When LaYO2 [R-3m] is calculated with PBEsol, the Voigt–Reuss–Hill shear modulus is 43.34 GPa, the VRH Young's modulus is 113.8 GPa, the elastic stiffness c11 is 149.6 GPa, the elastic stiffness c12 is 61.88 GPa, the elastic stiffness c13 is 72.25 GPa and the elastic stiffness c33 is 222.4 GPa.